Simulation summary

According to DFT (r2SCAN), an O atom (bonded to 1 In, 2 Ga and 1 Zn; 2.98 Å from the defect) at an O vacancy holding one H (charge -1; as H on metal; the missing O was bonded to 2 Ga and 1 Zn; nearest metals Ga at 1.6 Å, Zn at 1.6 Å, Ga at 1.9 Å, Zn at 3.6 Å and Ga at 3.8 Å) in amorphous InGaZnO4 (remark: such values missed their lab check; a learned potential made the glass; metals trap two of the electrons, and in HSE06 such forms are almost never as stable as charge +1; includes a lasting rearrangement of the glass) has a ¹⁷O NMR quadrupolar coupling parameter C_Q of 3.55 MHz and an asymmetry parameter η of the electric field gradient tensor of 0.55.